Calculated properties

[WC] wurtzite beryllium oxide, at 6 gigapascals: calculated direct gap Eg,dir = 7.733 eV; vs experimental value: BeO (P63mc) at ambient pressure: band gap = 10.59 eV (ground-state structure, not zinc-blende)